With r2SCAN+D3(BJ), we obtain for InGa3S4 [R3m] (at 4 GPa) a relative change in volume ΔV/V_0 of -8.299 %.
Calculations on K2AgAuO2 [C2/m] with EV93 (remark: doubtful) yield a hole effective mass m_h* harmonically averaged over directions of 0.804 mₑ.
With r2SCAN meta-GGA, we obtain for Li2MoF6 [P312, trigonal] ((0001) in-plane biaxial strain of -1%) an out-of-plane strain normal to (0001) of 1.645 %.
Calculations on Zr6IrBiSb [P-62c, hexagonal] with DFT (PBEsol) yield an E_f of -0.64 eV per atom.
Calculations on ZnMn2TiO6 [R3, rhombohedral] ((0001) in-plane biaxial strain of -0.75%) with HSE06 hybrid DFT yield a hole effective mass m_h* harmonically averaged over directions of 3.170 mₑ, a largest local spin magnetic moment μ_spin of 4.309 μ_B, an E_strain of 1.476 meV/atom and an average in-plane stress (tensile positive) of -3.060 GPa.
Calculations on HfZrTa6Ge4 [Amm2] with r2SCAN meta-GGA yield a crystallographic density D_x of 12.84 g/cm³, an average distance from each atom to its closest neighbor of 2.716 Å, a cell parameter a of 5.421 Å, a cell length b of 5.421 Å, a lattice parameter c of 14.49 Å and an average Ta-site bond length (first coordination sphere) of 2.742 Å.
Calculations on Co3CuTi2 [P3m1, trigonal] (under 4.5 GPa pressure) with GAM yield a total magnetic moment per atom of 0.76 μ_B/atom.
Calculations on LuGaO3 [C2/m, monoclinic] with SevenNet-l3i5 (machine-learned potential) (remark: without LO-TO splitting) yield a highest Γ-point phonon frequency of 688 cm-1.